Calculated properties

compound; space group; case; functional; remark; result
MgCa₄; No. 114; -; MEAM (force field); -; volume 40 Å³/atom
ScGeNbO6; P42nm; neutral Ge-on-Nb antisite, 36-atom cell, from the pure elements; SevenNet-l3i5 (machine-learned potential); -; formation energy 4.8 eV
Al₃Zn₉Mo₂; No. 164; neutral Mo vacancy, supercell size: 42 atoms; hybrid DFT (HSE06); -; density of states within about 0.4 eV of the Fermi level 0.233 states/eV per atom
orthorhombic perovskite ZnGeO₃; -; Se replacing Zn, sublattice concentration 1/8; DFT (LDA); doubtful: it includes the strain energy of another functional's geometry; substitution energy 4.9 eV
Rh₂MoTi₃; No. 164; -; DFT (r2SCAN); -; density of states within about 0.4 eV of the Fermi level 0.480 states/eV per atom
GeSi₆; No. 166; neutral Cu in an interstitial position, supercell size: 42 atoms; DFT (r2SCAN); -; largest shift of a host atom 0.062 Å
Zr₂ScBa₃O₉; No. 164; Ca replacing Ba (site 2 of 2), sublattice concentration 1/6; MACE-MPA-0 (machine-learned potential); -; substitution energy 0.3 eV
NbHf₄CN₄; No. 160; neutral H in an interstitial position, 30 atoms per supercell, pure elements as reference; DFT (LDA); doubtful: it includes the strain energy of another functional's geometry; formation energy 1.0 eV